Simulation summary

Task: estimate the DD-PBE0 on HSE06 geometries result for a pair made of strontium on the hafnium site and tungsten on the hafnium site (Sr_Hf–W_Hf) in monoclinic HfO₂ (space group P2₁/c) (charge -2, spin 1, about C1 symmetry, nucleus: Hf with 7 O at 2.04 to 2.24 Å, 3.39 Å from the atom with the most spin) (remark: hardly checked against measurements for such a metal; the isotropic part lacks core polarization).
Answer: isotropic hyperfine coupling constant of ¹⁷⁷Hf 8.62 MHz and axial part (A∥ − A_iso)/2 of the ¹⁷⁷Hf hyperfine tensor 0.26 MHz